Computed values

r²SCAN+rVV10 run on In20.2Zn8.7Sn7.1Hf3.6O60.4 glass (remark: a learned potential made the glass) finished: mass per unit volume = 6.896 g/cm^3, Young's modulus = 107.615 GPa, cation coordination number (mean) = 5.455, average bond length = 2.106 Å, formation energy per atom (E_form) = -1.944 eV/atom
a learned potential run on amorphous Si63Ta26Al11 oxynitride with 39% N finished: density (d) = 4.241 g/cm^3, number of atoms per unit volume = 74.223 atoms/nm³, mean coordination number (CN) of cations = 4.293
r²SCAN+rVV10 run on GeSbTeSe glass (atomic ratio Ge:Sb:Te:Se = 30:8:27:35) (remark: a learned potential made the glass) finished: mass per unit volume = 4.947 g/cm^3, Young's modulus = 19.977 GPa, average coordination number = 2.697, average bond length = 2.555 Å, formation energy per atom (E_form) = -0.083 eV/atom
r²SCAN+rVV10 run on amorphous Hf56Ba44 oxide (remark: a learned potential made the glass) finished: mass per unit volume = 7.246 g/cm^3, Young's modulus = 75.972 GPa, cation coordination number (mean) = 6.302, average bond length = 2.411 Å, formation energy per atom (E_form) = -3.532 eV/atom